crystal, space group, case, theory, remark, ω_max(Γ) [cm⁻¹]
LiBaCa₃B₃N₆, R3̄m, -, PET-MAD-S 1.6 (machine-learned potential), without LO-TO splitting, 1656
Cs2YScS4, P-3m1, -, SevenNet-l3i5 (machine-learned potential), without LO-TO splitting, 301
intermetallic Au₂Cu₃NiGa₂, Amm2, -, PBEsol, without LO-TO splitting, 226
β-BaCu₂S₂, -, -1.5% uniaxial strain along [110], PET-MAD-S 1.6 (machine-learned potential), without LO-TO splitting, 298
barium iridium rhodium phosphide BaIrRhP₂, I4̄m2, -, PBEsol, without LO-TO splitting, 417
C32H34N2O2S2, P-1, at 3 GPa, PET-OMat-S+D3(BJ) (machine-learned potential), without LO-TO splitting, 3194
NbRhCu4, F-43m, -, SevenNet-l3i5 (machine-learned potential), without LO-TO splitting, 376
sodium gold fluoride NaAuF₄, P4/mmm, -, LDA, without LO-TO splitting, 573
SrCaSnPbTe4, P2/m, -, PBEsol, without LO-TO splitting, 166
PbHg6Te7, R3m, -, PET-OMat-S (machine-learned potential), without LO-TO splitting, 126
C12H12N2Te2, P-1, at 8 GPa, rVV10, without LO-TO splitting, 3234
Ti2N2S, Cmc21, +1% uniaxial strain along [001], r²SCAN, without LO-TO splitting, 786
intermetallic SrCd₅, F4̄3m, -, HSE06, without LO-TO splitting, 161
intermetallic Mg₂AgAu₃Hg₁₀, Cm, -, PET-MAD-S 1.6 (machine-learned potential), without LO-TO splitting, 270
HoSb₂O₄I, P4/mmm, -, MACE-MPA-0 (machine-learned potential), without LO-TO splitting, 510
intermetallic Ru₂Cu₇, Immm, -, PBEsol, without LO-TO splitting, 275
yttrium tin telluride Y₄SnTe₄, C2/m, -, MACE-MPA-0 (machine-learned potential), without LO-TO splitting, 157
Ge₈Si₇C, R3m, -, PET-OMat-S (machine-learned potential), without LO-TO splitting, 611
intermetallic SmMnGa, P4/nmm, -, MACE-MPA-0 (machine-learned potential), without LO-TO splitting, 180
intermetallic PtPd₂Al, Fmmm, -, EAM (force field), doubtful; without LO-TO splitting, 307
LaMn₂GeSi, I4mm, -, PET-OMat-S (machine-learned potential), without LO-TO splitting, 363
CoAg2Cu2, I4/mmm, -, LDA, without LO-TO splitting, 261
Fe5CoNi, Cm, -, PET-OMat-S (machine-learned potential), without LO-TO splitting, 288
hafnium tantalum carbide HfTa₂C, Cmmm, -, PBEsol, without LO-TO splitting, 763
Sn₃Zn₄S₃Se₄, R3m, -, PET-OMat-S (machine-learned potential), doubtful: it relaxed to a cell whose proportions differ from the given one's by over 8%; without LO-TO splitting, 304
calcium zinc oxide CaZn₂O₃, Immm, -, LDA, without LO-TO splitting, 651
LaFAt₂, R3m, -, vdW-DF2, without LO-TO splitting, 219
rock-salt VN, Fm3̄m, -, PBEsol, without LO-TO splitting, 393
intermetallic Hf₅Fe₄Au, P4/mmm, -, r²SCAN, without LO-TO splitting, 253
lutetium scandium zinc nitride LuSc₂ZnN, P4/mmm, -, HISS, without LO-TO splitting, 475
Ca₈BiPTe₄Br₂, C222, -, PET-OMat-S (machine-learned potential), without LO-TO splitting, 235
Ti₂Fe₂Rh₂AlGa, P4̄m2, -, MACE-MPA-0 (machine-learned potential), without LO-TO splitting, 330